Simulation summary

[DFT-HSE06] Cu3GaS4 (copper gallium sulfide) [#121] (remark: without LO-TO splitting): highest zone-center phonon = 342 cm-1
[DFT-PBEsol] intermetallic Ti2Bi [#139], +3% biaxial strain in the (100) plane (remark: without LO-TO splitting): highest zone-center phonon = 283 cm-1